LAK on r2SCAN geometries run on a-In–Ga–Zn–O with cation ratio In:Ga:Zn = 2:1:2, In atom (bonded to 5 O at 2.09 to 2.24 Å), non-defective cell, melt-quench realization 3 (remark: such values missed their lab check, which had only other elements; a learned potential made the glass) finished: nuclear quadrupole interaction constant C_Q(¹¹⁵In) = -164 MHz
ωB97M-V//ωB97X-D3(BJ) run on loss of F⁻ from gaseous MoF3(NH2)⁻ to give MoF2(NH2) (remark: not checked against measurements) finished: E_diss at 0 K = 2.84 eV
RPBE run on Σ = 19 (532)[-111] symmetrical tilt GB in fcc Au (remark: the same calculation in r2SCAN missed its lab check) finished: σGB (grain boundary energy) = 0.308 J/m^2
rev-vdW-DF2//r2SCAN+rVV10 run on TaCl5 adsorbed on amorphous Al2O3 with 7.2 OH per nm², coverage 0.90 per nm², intact (remark: not checked against measurements; one small patch, and a learned potential made the glass; the surface is metastable, as it has a lower form; a bond of the surface opens) finished: adsorbate binding energy Eb (more negative = stronger binding) = -1.80 eV